Formula	Symmetry	Case	Theory	Remark	Result	experiment
tetragonal Al4CuCo2	I4/mmm, #139	-	PBEsol	-	lowest q = 0 optical phonon frequency ν_opt (minus sign if imaginary) 69.95 cm-1	-
ScGeBiTe4	R3m	sheet, 1 layer	rev-vdW-DF2	doubtful	ionization potential (IP) 5.90 eV	-
tetragonal AgPd14Sc	P4/mmm, #123	neutral missing palladium atom (v_{Pd}) (site 4 of 5), 32-atom cell, from the pure elements	r2SCAN	-	formation energy 1.21 eV	-
tetragonal NiPdCo2(100) slab	I-4m2, #119	3.6 Å film	PBEsol+DMFT	-	largest long-lived d-shell local moment in the paramagnetic state 1.849 μ_B; largest equal-time local magnetic moment of any d shell 1.956 μ_B	-
Sc2Fe4SiGeC2	Amm2	-	r2SCAN	-	heat of formation -0.31 eV/atom	-
trigonal Hg3Cd5S8	P3m1, #156	-	HSE12	-	computed width of the largest electronic gap close to EF 1.554 eV; computed energy separation between the highest filled and lowest empty states 1.554 eV	-
hexagonal GaNaSi(11-20) slab	P63/mmc, #194	8.2 Å film	vdW-DF3-opt2	-	E_vac − E_CBM 3.79 eV	-
rhombohedral BaNa4As2	R-3m, #166	neutral missing arsenic atom (v_{As}), 28-atom cell	r2SCAN	-	net spin magnetisation per cell 1 μ_B; largest on-site spin moment 0.037 μ_B	-
AlAu2	-	(110) film, about 10 Å thick, with Cu for the outermost Au	HSE06	-	workfunction 4.47 eV	-
LiSbS	P21/m	Bi substituting for S, 1 in 8	r2SCAN	-	substitutional energy 3.15 eV	-
cubic tin(IV) oxide (SnO2)	Fd-3m, #227	(001) surface, 8.9 Å film	r²SCAN+rVV10	-	E_vac − E_CBM 4.95 eV	SnO2 (P42/mnm): electron affinity 4.8 eV
cubic Np4AsP3	Im-3m, #229	-	AM05	doubtful: it includes the strain energy of another functional's geometry	heat of formation -0.43 eV/atom	-
tetragonal Ru3WGe2	P4/mmm, #123	-	PET-OMat-S (machine-learned potential)	-	atomic volume 14.3 Å^3/atom	-
cubic ZnNiHfMg(110) slab	F-43m, #216	8.9 Å film	HISS+SOC	-	density of states within about 0.2 eV of the Fermi energy 0.368 states/eV per atom	-
Hf3Ta2Ga3	P63/mcm	-	r2SCAN	-	density of states within about 0.4 eV of the Fermi energy 0.493 states/eV per atom	-
orthorhombic Sn2Au3	Fdd2, #43	-	r2SCAN	-	density of states within about 0.2 eV of the Fermi energy 0.281 states/eV per atom	-
trigonal CoRh	P3m1, #156	silver incorporated on the rhodium sublattice (Ag_{Rh}) (site 5 of 7), 14.3% Ag	vdW-DF-cx	-	density of states within about 0.4 eV of the Fermi energy 1.285 states/eV per atom; spin polarization around the Fermi energy -16.77 %; net spin magnetisation per cell 12.96 μ_B; largest on-site spin moment 1.772 μ_B	-
monoclinic In5As3S3	Pm, #6	neutral missing sulfur atom (v_{S}) (2-fold site), 33-atom cell, from the pure elements	r2SCAN	-	formation energy 1.30 eV	-
VSn2TaTe7Se	Pm	-	rev-vdW-DF2	-	density of states within about 0.4 eV of the Fermi energy 0.546 states/eV per atom; VSn2TaSe8–VSn2TaTe8 mixing energy (P2/m endmembers as reference) 3.435 meV atom⁻¹	-
rhombohedral Ge3AsO4F3	R3, #146	-	HSE06	-	optical transition energy (median) 8.654 eV	-
LiSr3IrO6	R-3c	Pd substituting for Ir, 1 in 4	r2SCAN	-	density of states within about 0.4 eV of the Fermi energy 0.230 states/eV per atom; spin polarization around the Fermi energy -97.07 %; net spin magnetisation per cell 7 μ_B; largest on-site spin moment 1.131 μ_B	-
hexagonal CoHfYAs2	P63mc, #186	-	PBEsol	-	G_VRH 74.28 GPa; Hill-averaged Young's modulus 185.7 GPa; C11 237.0 GPa; C12 103.7 GPa; C13 68.98 GPa; C33 177.9 GPa	-
trigonal VTa4Ti3C4	P3m1, #156	hafnium incorporated on the titanium sublattice (Hf_{Ti}) (site 1 of 3), 1 in 12	r²SCAN+SOC	-	density of states within about 0.4 eV of the Fermi energy 0.569 states/eV per atom	-
trimanganese dinitride (Mn3N2)	-	(101) film, about 11 Å thick, with Co for the outermost Mn	HSE06	-	computed band gap 0.00 eV	-
monoclinic BiSnSe3	P21/m, #11	-	PET-OMat-S (machine-learned potential)	-	bulk modulus B0 25 GPa	-
hexagonal Ti5P3	P63/mcm, #193	neutral interstitial phosphorus (P_{i}), 32-atom cell	TM	-	density of states within about 0.4 eV of the Fermi energy 0.694 states/eV per atom	-
monoclinic In3BiSe6	P21/m, #11	tin incorporated on the indium sublattice (Sn_{In}) (site 2 of 3), 1 in 12	LDA	doubtful	net spin magnetisation per cell 0.155 μ_B; largest on-site spin moment 0.034 μ_B	-
MgRh3B	Pm-3m	neutral B-on-Rh antisite, 35-atom cell, from the pure elements	PBEsol	-	formation energy 0.34 eV	-
tetragonal Al2GaP2Sb	I-4m2, #119	indium incorporated on the gallium sublattice (In_{Ga}), 1 in 5	r2SCAN	-	computed width of the largest electronic gap close to EF 1.328 eV; computed energy separation between the highest filled and lowest empty states 1.328 eV	-
MgAlFe2Ni4C2	I4/mmm	-	SevenNet-l3i5 (machine-learned potential)	-	polycrystalline transverse sound velocity 3.184 km/s; Debye temperature derived from elastic moduli 478.4 K	-
trigonal NbTa2CN2	P3m1, #156	molybdenum incorporated on the niobium sublattice (Mo_{Nb}), 1 in 4	PBEsol	-	density of states within about 0.4 eV of the Fermi energy 0.370 states/eV per atom	-
tetragonal Cu2La2CaO6(101) slab	I4/mmm, #139	11.1 Å film	HSEsol	-	density of states within about 0.2 eV of the Fermi energy 0.132 states/eV per atom	-